Li4MgPd4Ga (space group Cmmm) was studied in r2SCAN, where its V/N equals 14.6 Å3/atom.

Within HSE06, tetragonal Lu2 Np1 O8 Pa1 (space group I-4m2, #119) is found to have a V/N of 12.3 Å3/atom.

Within r2SCAN+rVV10, triclinic Al1 Bi2 O12 Sr4 Y1 (space group P-1, #2) is found to have a V/N of 13.6 Å3/atom.

Within r2SCAN, monoclinic Ba1 Pd1 Pt2 (space group Cm, #8) is found to have a V/N of 20.2 Å3/atom.

Within PBEsol, tetragonal Ba1 La1 Os2 S1 Sn1 Zr3 (space group P4/nmm, #129) is found to have a V/N of 24.3 Å3/atom.

orthorhombic Ir2 Ti1 (space group Immm, #71) (nonmagnetic calculation) was studied in r2SCAN, where its V/N equals 14.6 Å3/atom.

Within r2SCAN, monoclinic Bi1 La1 O6 Sr1 Zn1 (space group P2_1, #4) is found to have a V/N of 13.6 Å3/atom.

Within r2SCAN, orthorhombic B4 Co1 Lu1 (space group Pbam, #55) is found to have a V/N of 9.0 Å3/atom.